Simulation summary

* CoGa₃ (P4₂/mnm), (100) face, outermost layer CoGa₂, subsurface CoGa₂: DFT-r2SCAN work function 4.17 eV